DFT results

PET-OMat-S+D3(BJ) (machine-learned potential) gives CBrN (space group Pmmn, orthorhombic) (at p = 8 GPa) a min. optical phonon freq. at Γ (imag. as negative) of 93.57 cm^-1.
MACE-MPA-0 (machine-learned potential) gives Cu2CdGeSeTe3 (space group Cm) a min. optical phonon freq. at Γ (imag. as negative) of 45.54 cm^-1.